{"formula": "In2Au3Pd2", "sg": "C2/m", "xc": "MACE-MPA-0 (machine-learned potential)", "modulus of rigidity (Hill average) [GPa]": 19.37, "polycrystalline Young's modulus (Hill) [GPa]": 54.75, "VRH Poisson's ratio": 0.413, "polycrystalline longitudinal sound velocity [km s⁻¹]": 3.120, "isotropic aggregate VS [km s⁻¹]": 1.199, "Debye temperature from elastic constants [K]": 153.9}
{"formula": "TlNi5P", "sg": "P4/mmm", "xc": "SevenNet-l3i5 (machine-learned potential)", "modulus of rigidity (Hill average) [GPa]": 46.38, "polycrystalline Young's modulus (Hill) [GPa]": 125.7, "c11 [GPa]": 222.2, "c12 [GPa]": 141.1, "c13 [GPa]": 103.3, "c33 [GPa]": 182.6}
{"formula": "BiIn4As2Sb", "sg": "P-4m2", "xc": "MACE-MPA-0 (machine-learned potential)", "modulus of rigidity (Hill average) [GPa]": 15.03, "polycrystalline Young's modulus (Hill) [GPa]": 40.42, "c11 [GPa]": 66.37, "c12 [GPa]": 24.26, "c13 [GPa]": 37.68, "c33 [GPa]": 57.87}
{"formula": "ZnMgSe2", "sg": "P-6m2", "xc": "PBEsol", "modulus of rigidity (Hill average) [GPa]": 17.59, "polycrystalline Young's modulus (Hill) [GPa]": 47.83, "c11 [GPa]": 86.03, "c12 [GPa]": 65.04, "c13 [GPa]": 35.53, "c33 [GPa]": 75.78}